DFT results

RS-DDH predicts that Cs2Rb2HgSb2 [No. 166] (under biaxial strain of +1% in the (0001) plane) has a theoretical Eg of 1.58 eV.